First-principles data

formula	space group	theory	remark	volume per atom [A^3/atom]
Sr2Pb4Te3Se3	#12	MACE-MPA-0 (machine-learned potential)	-	33.6
Ba2AuO2F	#166	r2SCAN	-	22.3
KVHFCl2	#47	PET-OMat-S (machine-learned potential)	-	20.3
KVSe2	#194	r2SCAN	-	21.5
Mg4SnGeO8	#8	MACE-MPA-0 (machine-learned potential)	-	10.4
IrRhP4	#7	SevenNet-l3i5 (machine-learned potential)	-	15.4
CsFeGaF6	#149	HSE06	-	18.3
Mg2GaAl2InO8	#8	r2SCAN	-	10.4
TlAsP2Se6	#4	r2SCAN	-	28.2
Ge5Si	#11	HSE06	-	22.4
Zr2B	R3m	r2SCAN	-	17.1
Hg2Mg2SSe3	#8	PET-OMAD-S (machine-learned potential)	-	26.6
Cd4SSe2Te	Amm2	Stillinger-Weber (force field)	-	28.4
Rb2KRhCl6	P-3m1	r2SCAN	-	33.0
VCrFe4Pt18	#139	PBEsol	not the ground state	14.4
ThOI2	R3m	r2SCAN+D3(BJ)-ATM	-	29.2